First-principles data

RuFeIr$_3$ in C2/m, (100)-oriented surface, film 9.7 angstroms in thickness by DFT (PBEsol) => work function φ 5.11 eV
AgIn$_2$SbTe$_2$ in Cm, germanium replacing indium, 1 in every 12 substituted by hybrid DFT (HSE06) (remark: doubtful: it includes the strain energy of another functional's geometry) => substitution energy E$_{sub}$ 1.53 eV
Mg$_2$Sc$_2$Co in I4/mmm, (001)-oriented surface, film 10.0 angstroms in thickness by DFT (LDA) => mean density of states in a window of roughly ±0.2 eV centred on E$_F$ 0.742 states/eV per atom, max. atomic spin moment m$_s$ 0.000 μ_B
ScZr$_2$In$_3$ in Cmmm, (100)-oriented surface, film 6.6 angstroms in thickness by hybrid DFT (HSE06) => computed band gap 0.00 eV
Ga$_2$Al$_2$AsSb$_3$ in Cm, (010)-oriented surface, film 4.3 angstroms in thickness by rMS-RPBEl => ionisation energy 5.07 eV
Co$_6$PdPtNi in Cm by DFT (r2SCAN) (remark: doubtful: it includes the strain energy of another functional's geometry) => ΔE$_f$ -0.02 eV/atom
NbAu$_2$Ag, thin film exposing the (110) face, approx. thickness 8 Å, Li instead of the outermost Ag by DFT (PBEsol) (remark: doubtful) => mean density of states in a window of roughly ±0.2 eV centred on E$_F$ 0.893 states/eV per atom
Ti$_5$CuAl$_4$ in P4/mmm by PET-OMat-S (machine-learned potential) => volume per atom 15.8 A^3/atom